r2SCAN meta-GGA gives a (100) slab of F4NO3RbTe (P-1) (O-terminated, with O, half a plane of N2F4 and Rb beneath, from the bulk band edges) an ionization potential of 8.0 eV.
r2SCAN+U predicts that the (01-1) surface of NaMn2H2Si3BO11 (P-1) (ending in O over H (out of HO), O, H, O (out of HO) and SiO, from the bulk band edges) has an ionization potential of 6.7 eV.
HSE06 hybrid DFT gives a (010) slab of beta-SSn (Cmcm) (Sn-terminated, with S beneath, from the bulk band edges) an electron affinity of 3.7 eV. In the lab, SSn (Pnma) shows an electron affinity of 3.65 eV (single crystal, 300 K, XPS and IPES).
r2SCAN with HSE06 band edges predicts that interstitial N in BeCN2 (I-42d) has a transition level above valence band (-2/-3) of 5.50 eV and a transition level below conduction band (-2/-3) of 0.30 eV.
r2SCAN meta-GGA predicts that a dilute solid solution of barium in HfPdSb (Pnma) (remark: it replaces Hf) has a heat of solution at saturation of 1.72 eV and a change of volume of 21.4 Å³ per solute atom.
r2SCAN meta-GGA gives a (100) slab of AgCr2O8Sc (I-4m2) (O-terminated, with O and AgScCr2O4 beneath) a theoretical gap at face of 0.82 eV.
r2SCAN meta-GGA gives a (100) slab of BaMg2Pt (Cmcm) (BaMg2Pt-terminated, with BaMg2Pt beneath) a tensile surface stress averaged over directions of 0.5 N/m.
r2SCAN with HSE06 band edges gives Mg on the Cu site in BaCuFSe (P4/nmm) (in the growth that favours it most) a formation energy with Fermi level in mid gap of 2.03 eV.
r2SCAN with HSE06 band edges gives Cu on Zn's site in CuZn2InSe4 (I-42m) (in the growth that favours it most) a formation energy with Fermi level in mid gap of 0.15 eV.
r2SCAN+rVV10 gives a (100) slab of NH4NaSO4·2H2O (P212121) (terminated by O (out of NaO), with half a plane of H, Na (out of NaO), O, NH3SO, H2O3, 2 H, 2 H, H2O3, NH3SO, O, NaO, 2 H, NaO and O beneath) a filled surface states above valence top of 0.76 eV and a tensile surface stress averaged over directions of 0.1 N/m.
r2SCAN meta-GGA gives B6Ba7FeO18 (P-1) a site moments (Fe) of 3.31 μB.
HSE06 hybrid DFT predicts that a (001) slab of F4SrZn (I41/a) (terminated by 2 F, with SrZn beneath, from the bulk band edges) has an ionization potential of 9.9 eV.
r2SCAN+rVV10 with HSE06 band edges predicts that Li on the Cd site in CdMg2Se4Zn (I-42m) (in the growth that favours it most) (remark: further charges may be stable) has a formation energy with Fermi level in mid gap of 0.31 eV.
r2SCAN+rVV10 gives a (010) slab of I3La (Cmcm) (I-terminated, with 2 I beneath, from the bulk band edges) an electron affinity of 4.0 eV.
r2SCAN with HSE06 band edges gives an As vacancy in tetragonal As2O5 (site 4a at 0.1 0.1 0, in equilibrium with the phases into which the crystal would decompose) a formation energy with Fermi level in mid gap of 8.33 eV.
r2SCAN with HSE06 band edges gives Mg on Cu's site in La3Cu3Sb4 (I-43d) a transition level above valence band (+1/0) of 0.53 eV and a transition level below conduction band (+1/0) of 0.01 eV.
r2SCAN with HSE06 band edges gives interstitial O in Sr2TiO(PO4)2 (Cc) (in the growth that favours it most) a formation energy with Fermi level in mid gap of 2.86 eV.
r2SCAN meta-GGA gives a (001) slab of In3Sr4Zn (P4/mmm) (terminated by half a plane of Zn, with Sr beneath) an outer atoms move out from slab middle (Zn) of -0.14 Å.
r2SCAN with HSE06 band edges gives Se on the S site in PRuS (P21/c) (in the growth that favours it most) a formation energy with Fermi level in mid gap of 0.63 eV.
r2SCAN+rVV10 predicts that PtS2O6F2 (P-3) has a layer ionisation energy of 6.50 eV, a layer electron affinity of 4.52 eV, a layer net moment of 2 μB per formula unit, a layer thickness between outermost nuclei of 6.48 Å, a layer strain when freed of -0.2 % and a layer spacing in the crystal of 6.98 Å.
r2SCAN with HSE06 band edges predicts that interstitial Pd in CaO7P2Pd (Imma) (remark: further charges may be stable) has a transition level above valence band (+1/0) of 1.01 eV and a transition level below conduction band (+1/0) of 1.36 eV.
r2SCAN+rVV10 predicts that a (11-20) slab of CdSeTeZn (R3m) (CdSeTeZn-terminated, with CdSeTeZn beneath) has an outer atoms move out from slab middle (Cd) of -0.54 Å, an outer atoms move out from slab middle (Zn) of -0.52 Å, an outer atoms move out from slab middle (Te) of 0.21 Å and an outer atoms move out from slab middle (Se) of 0.19 Å.
r2SCAN meta-GGA gives a neutral Nb vacancy in IrNbSn (F-43m) (Nb-rich) a unrelaxed formation energy of 4.78 eV and a change of net moment of 1 μB.
r2SCAN+rVV10 with HSE06 band edges predicts that I on the As site in AsIn (remark: further charges may be stable) has a transition level above valence band (+2/+1) of 0.41 eV, a transition level below conduction band (+2/+1) of 0.01 eV, a transition level above valence band (+1/0) of 0.42 eV and a transition level below conduction band (+1/0) of 0.00 eV.